formula & case & method & remark & result \\
\hline
loss of one H atom from adsorbed HCOOH to the Ru(0001) surface, leaving COOH* and H*, at an oxygen precoverage of 5.9 atoms per nm² & 1.02 nm² of surface per periodic cell & harmonic transition-state theory on rev-vdW-DF2 & this method missed its lab check on clean surfaces' barriers; the barrier may be too high, as the path starts above the reactants' lowest state & log10(k_1/s⁻¹), forward step, T = 200 °C 4.7; log10(k_1/s⁻¹), forward step, T = 300 °C 6.0; log10(k_1/s⁻¹), forward step, T = 400 °C 7.0; log₁₀(k_−1/s⁻¹), reverse step, per site with θ = 1 for each reacting adsorbate, T = 300 °C 5.4 \\
the reaction tmeda* → CH3N(CH2)CH2CH2N(CH3)CH3* + H* on Co/Si-terminated CoSi2(110) & tmeda: tetramethylethylenediamine & harmonic transition-state theory on r2SCAN+rVV10//rev-vdW-DF2 & the same calculation in rev-vdW-DF2 missed its lab check on barriers & log10(k_1/s⁻¹), forward step, T = 200 °C 4.7; log10(k_1/s⁻¹), forward step, T = 300 °C 6.3; log10(k_1/s⁻¹), forward step, T = 400 °C 7.4; log₁₀(k_−1/s⁻¹), reverse step, per site with θ = 1 for each reacting adsorbate, T = 300 °C 4.0; log₁₀ of the surface reaction probability per collision from the gas phase at 300 °C -0.1 \\
reaction Al(CH3)2Cl* → Al(CH3)Cl* + CH3* on Al-terminated θ-CuAl2(001) precovered with 1.1 iPr-amd per nm² & 1.83 nm² cell, iPr-amd: N,N'-diisopropylacetamidinate & harmonic transition-state theory on RPBE//rev-vdW-DF2 & may be too fast, as any rise to the separated fragments isn't counted & log10(k_1/s⁻¹), forward step, T = 200 °C 5.7; log10(k_1/s⁻¹), forward step, T = 300 °C 6.7; log10(k_1/s⁻¹), forward step, T = 400 °C 7.4; log10 of the reactive sticking coefficient at 300 °C, neglecting site blocking by the layer -9.9 \\
MoO2Br2* dissociation into MoO2Br* and Br* on Si-terminated Mo3Si(110) with 7.4 preadsorbed Cl atoms per nm² & 1.35 nm² of surface per periodic cell & harmonic transition-state theory on r2SCAN+rVV10//rev-vdW-DF2 & the same calculation in rev-vdW-DF2 missed its lab check on clean surfaces' barriers; the layer rearranges into a higher form than its reference, and a lower one may exist; the barrier may be far too high, as the top wasn't joined to the reactant; no saddle, as the path falls straight to the products; may be too fast, as any rise to the separated fragments isn't counted & log10(k_1/s⁻¹), forward step, T = 200 °C 4.4; log10(k_1/s⁻¹), forward step, T = 300 °C 5.6; log10(k_1/s⁻¹), forward step, T = 400 °C 6.5; log10 of the reactive sticking coefficient at 300 °C, neglecting site blocking by the layer -0.2 \\
reaction Ir(EtCp)(CO)2* + O* → Ir(CO)2* + cyclo[C(CH2CH3)(O)CHCHCHCH]* on Ir(111) & - & harmonic transition-state theory on r2SCAN+rVV10//rev-vdW-DF2 & the same calculation in rev-vdW-DF2 missed its lab check on barriers; an adsorbate's ring lies on the surface, and has nearly left its metal; the saddle is only one stage's, and another may be higher; a lower path, on which other bonds change too, may exist; a much lower path may exist; DFT didn't follow the whole path & lg(k_f/s⁻¹) at 200 °C, site-normalised, unit coverages -2.6; lg(k_f/s⁻¹) at 300 °C, site-normalised, unit coverages 0.1; lg(k_f/s⁻¹) at 400 °C, site-normalised, unit coverages 2.1 \\
decomposition of adsorbed Ti(cyclo[CCHCHCHCH]) to an adsorbed titanium atom and adsorbed cyclo[CCHCHCHCH] on the TiN(100) surface terminated by both nitrogen and titanium & - & harmonic transition-state theory on RPBE//rev-vdW-DF2 & - & log10(k_1/s⁻¹), forward step, T = 200 °C -17.2; log10(k_1/s⁻¹), forward step, T = 300 °C -11.8; log10(k_1/s⁻¹), forward step, T = 400 °C -8.1; log₁₀(k_−1/s⁻¹), reverse step, per site with θ = 1 for each reacting adsorbate, T = 300 °C 13.1 \\
HCO(ads) → CO(ads) + H(ads) on Si-terminated Mo5Si3(110) & - & harmonic transition-state theory on r2SCAN+rVV10//rev-vdW-DF2 & the same calculation in rev-vdW-DF2 missed its lab check on barriers & log10(k_1/s⁻¹), forward step, T = 200 °C 5.9; log10(k_1/s⁻¹), forward step, T = 300 °C 7.2; log10(k_1/s⁻¹), forward step, T = 400 °C 8.1; log₁₀(k_−1/s⁻¹), reverse step, per site with θ = 1 for each reacting adsorbate, T = 300 °C -0.3 \\
reaction Al(N(CH3)2)2I* → Al(N(CH3)2)I* + N(CH3)2* on Al/Cu-terminated η2-CuAl(001) (axes b < c < a) & - & harmonic transition-state theory on r2SCAN+rVV10//rev-vdW-DF2 & the same calculation in rev-vdW-DF2 missed its lab check on barriers; the barrier may be too low, as DFT didn't follow the whole path & log10(k_1/s⁻¹), forward step, T = 200 °C 2.5; log10(k_1/s⁻¹), forward step, T = 300 °C 4.5; log10(k_1/s⁻¹), forward step, T = 400 °C 5.9; log₁₀(k_−1/s⁻¹), reverse step, per site with θ = 1 for each reacting adsorbate, T = 300 °C 6.8; log₁₀ of the surface reaction probability per collision from the gas phase at 300 °C 0.0 \\
fragmentation of surface-bound SiHCH2CHCH2 into CH2CHCH2 and SiH adsorbates on NiSi(010) (Ni and Si in the terminating layer, unit cell edges b < a < c) & - & harmonic transition-state theory on RPBE//rev-vdW-DF2 & - & log10(k_1/s⁻¹), forward step, T = 200 °C 3.4; log10(k_1/s⁻¹), forward step, T = 300 °C 5.1; log10(k_1/s⁻¹), forward step, T = 400 °C 6.3; log₁₀(k_−1/s⁻¹), reverse step, per site with θ = 1 for each reacting adsorbate, T = 300 °C 5.0 \\
reaction Ti(CH3CH(CH3)O)4* → Ti(CH3CH(CH3)O)3* + CH3CH(CH3)O* on Si/Ti-terminated C54-TiSi2(131) (axes a < b < c) & - & harmonic transition-state theory on optB88-vdW//rev-vdW-DF2 & the same calculation in rev-vdW-DF2 missed its lab check on barriers; the barrier may be too low, as DFT didn't follow the whole path & log10(k_1/s⁻¹), forward step, T = 200 °C 11.0; log10(k_1/s⁻¹), forward step, T = 300 °C 11.3; log10(k_1/s⁻¹), forward step, T = 400 °C 11.5; log₁₀(k_−1/s⁻¹), reverse step, per site with θ = 1 for each reacting adsorbate, T = 300 °C -1.7; log₁₀ of the surface reaction probability per collision from the gas phase at 300 °C 0.0 \\
reaction Zr(cyclo[CCHCHCHCH])Cl3* → ZrCl3* + cyclo[CCHCHCHCH]* on Al-terminated D023-ZrAl3(110) & - & harmonic transition-state theory on RPBE//rev-vdW-DF2 & - & log10(k_1/s⁻¹), forward step, T = 200 °C 2.7; log10(k_1/s⁻¹), forward step, T = 300 °C 4.8; log10(k_1/s⁻¹), forward step, T = 400 °C 6.3; log₁₀(k_−1/s⁻¹), reverse step, per site with θ = 1 for each reacting adsorbate, T = 300 °C 8.8 \\
reaction Mo(N(CH3)2)4* + O* → Mo(CH3NCH2)(N(CH3)2)3* + OH* on Mo(321) precovered with 10.8 O per nm² & 1.67 nm² of surface per periodic cell & harmonic transition-state theory on RPBE//rev-vdW-DF2 & the layer rearranges into a higher form than its reference, and a lower one may exist; may be too fast, as any rise to the separated fragments isn't counted & lg(k_f/s⁻¹) at 200 °C, site-normalised, unit coverages 1.3; lg(k_f/s⁻¹) at 300 °C, site-normalised, unit coverages 3.3; lg(k_f/s⁻¹) at 400 °C, site-normalised, unit coverages 4.8 \\